Calculated properties

Formula	Space group	System	Method	Remark	Result
MgO	Fm-3m	in tension along [110], other stresses relaxed	RPBE	past the first instability in r2SCAN	Cauchy stress at 17.5% tensile strain 25.1 GPa; Cauchy stress at 20% tensile strain 26.1 GPa; Cauchy stress at 22.5% tensile strain 26.6 GPa; Cauchy stress at 25% tensile strain 26.8 GPa; Cauchy stress at 27.5% tensile strain 26.7 GPa; Cauchy stress at 30% tensile strain 26.5 GPa
SiClI adsorbed on Si-terminated HfSi(210) (axes b < c < a)	-	-	rev-vdW-DF2	-	shortest Cl-Hf distance (adsorbate Cl, surface Hf) 2.63 angstrom; shortest Si-Hf distance (adsorbate Si, surface Hf) 2.58 angstrom; shortest I-Hf distance (adsorbate I, surface Hf) 2.99 angstrom; adsorbate Cl–Si bond length 2.28 angstrom; adsorbate Si–I bond length 2.69 angstrom
polar orthorhombic (space group No. 29) Hf<sub>0.5</sub>Zr<sub>0.5</sub>O<sub>2</sub> with Ge on 6.25% of cation sites and uncompensated V_O on 1.56% of the O sublattice	-	stress-free, one quasi-random Hf15Zr15Ge2O63 cell, uniform polarization reversal through the tetragonal structure	DFT (LDA)	not checked against measurements; the tetragonal structure is distorted	ferroelectric switching energy barrier 39.8 meV per formula unit; E<sub>reversed</sub> − E<sub>initial</sub> (dopants fixed in place) 23.9 meV per formula unit; half the switched polarization along c 47.9 μC cm⁻²
adsorbed layer of I atoms on Al-terminated Al<sub>3</sub>Ta(110)	-	1.4 nm² cell	rev-vdW-DF2	at best metastable in rev-vdW-DF2; may be far too high, as forms that rebuild the surface were set aside	Φ(θ = 7.9 nm⁻²) 5.09 eV; mean Bader charge per adsorbate at 7.9 per nm² -0.61 e
gaseous i-C3F7I⁻	-	doublet, anion of: heptafluoro-2-iodopropane	ωB97X-D3(BJ)	-	shortest C–F bond 1.343 angstrom; maximum bond length d<sub>max</sub>(C–F) 1.373 angstrom; length of the C-C bond 1.499 angstrom; C–I bond length 2.787 angstrom
CuAu-ordered GaAlAs<sub>2</sub>	#115	Si atom occupying a Ga lattice site (SiGa), an ordered alloy, with the pure elements as reservoirs	DFT-HSE06	not checked against measurements	formation energy with the Fermi level at midgap 1.01 eV; defect charge state q (E<sub>F</sub> at midgap) 1 e; formation energy (charge +1, Fermi level at VBM) 0.09 eV; formation energy (charge 0, Fermi level at VBM) 1.83 eV
gas-phase dissociative electron attachment e⁻ + SiH3(OiPr) → SiH2(OiPr) + H⁻	-	-	ωB97M-V//ωB97X-D3(BJ)	not checked against measurements	thermochemical onset at 0 K 3.17 eV
ZrSi2	Cmcm	H migration by the interstitial mechanism, at the highest saddle for diffusion within the (010) plane, H next to 2 Si and 1 Zr	DFT-r2SCAN	rough, from a coarse k-mesh	relaxation volume 3.5 Å^3
wurtzite GaN	P63mc	Sb on N's site, in its lowest form at each charge	DFT-HSE06	the spin is unsure; not checked against measurements	formation energy relative to the unstrained crystal at -1.5% hydrostatic volume strain, charge +2, Fermi energy at the valence band edge 438 meV; formation energy relative to the unstrained crystal at +1.5% hydrostatic volume strain, charge +2, Fermi energy at the valence band edge -427 meV; change in defect formation energy at -2% biaxial strain in the (001) plane for charge state +2, with the Fermi level at the VBM 807 meV; formation energy at -1% strain under [100] uniaxial stress relative to the unstrained crystal, charge state +2, energetically most favourable orientation, Fermi level at the valence band maximum 208 meV; formation energy at +1% strain under [100] uniaxial stress relative to the unstrained crystal, charge state +2, energetically most favourable orientation, Fermi level at the valence band maximum -71 meV
amorphous In-Ga-Zn oxide (In:Ga:Zn = 4:2:3)	-	Ga atom (bonded to 4 O; 2.67 Å from the defect) at interstitial H (charge -1; as H on metal; nearest metals In at 1.8 Å, Ga at 2.3 Å, Ga at 2.7 Å, Zn at 2.8 Å and Zn at 3.0 Å)	LAK on r2SCAN geometries	such values missed their lab check; a learned potential made the glass; usually not the lowest form at this charge	⁷¹Ga quadrupolar coupling constant C_Q -11.5 MHz
the reaction AlH2(Cp)* → AlH2* + (Cp)* on Al/Co-terminated CoAl(110)	-	-	harmonic transition-state theory on rev-vdW-DF2	this method missed its lab check on barriers; the program warned about an electronic state	log10 k<sub>fwd</sub> (s⁻¹) at 200 °C 6.6; log10 k<sub>fwd</sub> (s⁻¹) at 300 °C 7.8; log10 k<sub>fwd</sub> (s⁻¹) at 400 °C 8.7; log10 of the backward rate constant in site⁻¹ s⁻¹ at 300 °C and unit coverages 9.3; log10 of the reaction probability per incident gas molecule at 300 °C 0.0
Cu	#225	brittle cleavage along a (111) sheet of Ca solutes occupying Cu lattice sites, 4.52 Ca per nm² or 1 per 4 primitive cells of the plane, neutral cell, cut between atomic planes 2.06 Å apart	PBEsol on rescaled r2SCAN geometries	not checked against measurements	rigid ΔW<sub>sep</sub> per Ca atom (doped minus pure crystal) -0.86 eV; maximum traction under rigid separation (estimated at the r2SCAN peak-traction opening) 18.3 GPa; estimated change in peak cohesive stress (σ<sub>max</sub> − σ<sub>max</sub>,pure)/σ<sub>max</sub>,pure at the r2SCAN peak-traction opening -23.0 %
isolated P⁰–Rb⁰ atom pair	-	lowest electronic state found, head-on collision, by centre-of-mass energy	scalar-relativistic r2SCAN	not checked against measurements	r<sub>min</sub> at 1 eV 2.192 angstrom; r<sub>min</sub> at 3 eV 1.921 angstrom; r<sub>min</sub> at 10 eV 1.605 angstrom; r<sub>min</sub> at 30 eV 1.335 angstrom; r<sub>min</sub> at 100 eV 1.041 angstrom; r<sub>min</sub> at 300 eV 0.759 angstrom
ZnSe	#216	CTB on (111), a rotation twin, under 2% compressive biaxial strain in the plane	DFT-r2SCAN	not checked against measurements	fault energy per unit area 6.3 mJ/m²
gaseous InH(OtBu)	-	name: (tert-butoxo)hydridoindium	r2SCAN-D4//ωB97X-D3(BJ)	not checked against measurements	vertical ionization potential 7.58 eV; ionization energy (adiabatic) 6.73 eV; electron affinity (vertical) 1.23 eV; EA (adiabatic) 1.74 eV; first VDE of the corresponding monoanion 2.14 eV
Hf-substituted wurtzite AlN (cation-site fraction 6.25%) with compensating cation vacancies (cation-site fraction 2.08%)	-	(0001) film at +2% biaxial strain, one quasi-random Al44Hf3N48 cell, single domain	DFT-r2SCAN	not checked against measurements	e33 piezoelectric coefficient 2.15 C/m²; e31 piezoelectric coefficient -0.45 C/m²; e15 piezoelectric coefficient -0.17 C/m²; clamped-film piezoelectric coefficient e<sub>31</sub>,f -1.29 C/m²
clean (0001) surface of ruthenium	-	reaction MoCl5 → MoCl4* + Cl* at a full inhibitor layer of trimethoxy(propyl)silane (bound by Si(nPr)(OMe)3 → SiC6H15O3* + ½ H2; 1.9 per nm²), 1.57 nm² cell	optB88-vdW//r2SCAN+rVV10	not checked against measurements; an unconfirmed saddle; the inhibitors move aside, over an unknown barrier	transition-state energy relative to the separated reactants -3.69 eV; shift of the transition-state energy by the inhibitor, inhibited less uninhibited surface, each at its best site 1.26 eV
gas-phase reaction BMe2(OSiH3) → BMe(OSiH3) + Me	-	-	r2SCAN-D4//PBE0-D3(BJ)	not checked against measurements	bond dissociation energy at 298 K (as an enthalpy) 397.2 kJ/mol
clean CoSi<sub>2</sub>(111) surface with Si–Co–Si trilayer termination	-	C atom (bonded to 3 H and C) of intact adsorbed EtCOOH, coverage 0.91 per nm²	RPBE ΔSCF on r2SCAN+rVV10 geometries	not checked against measurements; at best metastable, as a reacted form is lower; the hole is probably overscreened in this small cell; a charge-transfer final state, so the main line may lie higher	C 1s binding energy shift relative to C bonded to 3 H and C in gas-phase propionic acid, after adding the work function of the adsorbate-free surface -0.06 eV
β-Si3N4	P63/m	Mg on Si's site next to Si on N's site, charge +3, C1 but nearly Cs symmetry	DFT-r2SCAN	may depend on the cell's size and k-points	⟨d(Si–N)⟩ over 3 N neighbors of the defect Si 1.708 angstrom; total spin moment m<sub>spin</sub> 0 μ_B
slab model of the orthorhombic Pca21 ZrO<sub>2</sub> (011) surface (free-standing, 8 cation layers)	-	polar axis c, with 1 × (3 O replaced by 2 N) on each face per 38 Å² cell	LDA on r2SCAN+rVV10 geometries	not checked against measurements; includes the effect of the field from its faces' net charge; it may have no barrier to the lower form; rough, as the bare film leaves this phase; only metastable	reaction energy per 3 O replaced by 2 N in the bare film, consuming NH<sub>3</sub> and releasing H<sub>2</sub>O (negative if favorable) 5.130 eV
slab model of the orthorhombic Pca21 Hf<sub>0.5</sub>Zr<sub>0.5</sub>O<sub>2</sub> (110) surface (free-standing, 8 cation layers)	-	polar axis c, Hf and Zr in alternate planes, with 3 HF taken up on each face per 37 Å² cell	LDA on r2SCAN+rVV10 geometries	not checked against measurements	specific surface energy (mean of both faces, relative to the crystal and free HF at 0 K) -1.20 J/m²; ΔE vs. bulk m-phase (P21/c) and free HF at 0 K -300.7 meV per cation; E(parent bulk) − E(monoclinic P21/c bulk) 43.9 meV per cation; adsorption energy per HF relative to the bare film (negative if favorable) -2.285 eV
LiNi<sub>2</sub>Sn	#225	-	LAK	not checked against measurements; the lattice has imaginary phonons at 295 K in one or more functionals	G/A (ballistic) across (001) 0.988 ×10¹⁵ S/m²; G/A (ballistic) across (110) 1.01 ×10¹⁵ S/m²; G/A (ballistic) across (111) 1.05 ×10¹⁵ S/m²; ⟨G/A⟩ in the ballistic limit, averaged over all plane normals 1.02 ×10¹⁵ S/m²
gaseous AsH2Br	-	name: bromoarsine	ωB97X-D3(BJ)	-	zero-point vibrational energy 0.455 eV
surface reaction CH<sub>2</sub>CC(ad) → CH<sub>2</sub>(ad) + C2(ad) on Si-terminated TiSi<sub>2</sub>(021) (C49 phase, axis order a < c < b)	-	-	harmonic transition-state theory on RPBE//rev-vdW-DF2	-	log10 k<sub>fwd</sub> (s⁻¹) at 200 °C -0.9; log10 k<sub>fwd</sub> (s⁻¹) at 300 °C 1.4; log10 k<sub>fwd</sub> (s⁻¹) at 400 °C 3.1; log10 of the backward rate constant in site⁻¹ s⁻¹ at 300 °C and unit coverages 3.6
an isolated pair of neutral K and Hf atoms	-	lowest electronic state found, relative to the separate atoms	scalar-relativistic MP2	not checked against measurements; lacks spin-orbit coupling, which matters here	interatomic potential at 1.6 Å 14.49 eV; interatomic potential at 1.8 Å 7.207 eV; interatomic potential at 2 Å 4.036 eV; interatomic potential at 2.2 Å 2.288 eV; interatomic potential at 2.4 Å 1.415 eV; interatomic potential at 2.6 Å 0.983 eV
In-Zn-O in the amorphous phase (In:Zn at. ratio 1:3)	-	In atom (bonded to 5 O; 2.78 Å from the defect) at interstitial H (charge +1; as a hydroxyl; nearest metals Zn at 2.2 Å, Zn at 2.3 Å, In at 2.7 Å, In at 2.8 Å and Zn at 2.9 Å)	DFT-r2SCAN	not checked against measurements; a learned potential made the glass; without the cell's charged background, about 0.2 eV higher per unit of positive charge; with the core hole its sign may differ	In 1s binding energy shift without final-state effects, relative to the In average in the defect-free film 0.00 eV; initial-state chemical shift of the In 1s XPS binding energy from the same atom's defect-free value 0.03 eV
Ta in place of one Si atom 4.2 Å below the Si-terminated TaSi2(10-12) surface	-	-	r2SCAN+rVV10 on rescaled rev-vdW-DF2 geometries	the same calculation in rev-vdW-DF2 missed its lab check on pure metals	E<sub>sub</sub> (Ta replacing Si, solid Ta and Si as references) 1.86 eV
Si(100)-(2×1), with one Cl on each dimer atom	-	etch step (*Si)2(*SiCl)SiCl + NH3(g) → (*Si)2(*SiCl)Si(NH2) + HCl(g) (NH3 replacing Cl), 1.18 nm² cell	rev-vdW-DF2//r2SCAN+rVV10	not checked against measurements	binding energy of the reactant to the surface (negative if bound) -0.15 eV; ΣE(isolated products) − ΣE(isolated reactants) 0.39 eV; reaction energy before product desorption (relative to isolated reactants) 0.21 eV; desorption energy of the gas-phase product 0.18 eV
Al<sub>2</sub>O<sub>3</sub>	-	primary Al recoil, corundum structure, bonded to 6 O, 190-atom cell at 0 K, kicked along [1 -0.81 -0.19 -0.49], 39° from pointing at a bonded neighbour, on a line that passes 0.7 Å from the Al atom 3.1 Å ahead	r2SCAN molecular dynamics	not checked against measurements	excess energy of the relaxed damaged cell over the undamaged cell following a recoil of 56.3 eV 7.36 eV; excess energy of the relaxed damaged cell over the undamaged cell following a recoil of 61.6 eV 7.38 eV
reaction Hacac* → acac* + H* on Si-terminated IrSi(011) (axes b < a < c)	-	Hacac: acetylacetone (enol), acac: acetylacetonate	rev-vdW-DF2	not checked against measurements	energy change of the surface reaction, each species adsorbed on its own -0.47 eV
gas-phase dissociative ionization e⁻ + Ta(NtBu)H2 → TaH2⁺ + NtBu + 2 e⁻	-	-	CCSD(T)//ωB97X-D3(BJ)	not checked against measurements	thermochemical onset at 0 K 13.95 eV